First-principles data

SevenNet-0 (machine-learned potential) gives RhYSi (space group P4/nmm) a lowest optical phonon at the zone centre (negative if imaginary) of 109.0 cm⁻¹.
DFT (r2SCAN) gives MgCs2I2Cl2 (space group I4/mmm) a volume of 37.4 Å³/atom.
hybrid DFT (HSE06) predicts that LiNaTeO4 (space group I-4) (+2.4% [110] uniaxial strain, lateral dimensions fixed) has a mean distance to the nearest neighbour of 1.920 Å, a shortest distance from Te to its first shell of neighbours of 1.812 Å and a longest distance from Te to its first shell of neighbours of 1.813 Å.
DFT (r2SCAN) gives InGaZnO4 (space group R3m) (-2% biaxial strain in the (0001) plane) a volume of 11.5 Å³/atom.
DFT-PBEsol predicts that SnLu2MgO6 (space group R-3) has a static dielectric constant of 12.5.
MACE-MPA-0 (machine-learned potential) predicts that Ti2TaGe (space group Fm-3m) (remark: without LO-TO splitting) has a highest zone-center phonon of 266 cm-1.
hybrid DFT (HSE06) gives ordered TiSe0.5S0.5 (space group Imma) (remark: doubtful: it relaxed to a cell whose proportions differ from the given one's by over 8%) a formation energy of -1.32 eV/atom.
vdW-DF-cx gives AuCa2Si (space group Fm-3m) a formation energy of -0.59 eV/atom.